{"compound": "amorphous SiO2 with 4.1 OH/nm²", "system": "band of the Si-O stretch of OH bonded to Si (mixed with the motion of the slab's own bonds; the lower in wavenumber of 2 such; one mode per cell) at the reacting site before the step O-H* + SiCl4 → O-SiCl3* + HCl, A_cell = 1.5 nm²", "method": "GGA-PBEsol", "remark": "one small patch, and a learned potential made the glass", "d_avg of the bonds involved in the stretching mode [Å]": 1.646}